The reaction O-H* + Ru(chd)(CO)3 → O-Ru(CO)3(chd·H)* (Ru(chd)(CO)3 = tricarbonyl(1,3-cyclohexadiene)ruthenium) at a full inhibitor layer of acetic acid (bound by AcOH + OH* → C2H3O2* + H2O; 3.4 per nm²), less one molecule per cell, on a-SiO2 slab with 4.1 surface OH per nm² (1.45 nm² periodic slab, gas held at 10 Pa) was studied in transition-state theory on ωB97M-V//r²SCAN+rVV10 (remark: not checked against measurements; an unconfirmed saddle; one patch of a glass that a learned potential made; the slab has a lower form; with estimated vibrations), where its log10 of the surface reaction rate constant relative to the adsorbed state, k in s⁻¹, T = 250 °C equals -1.2.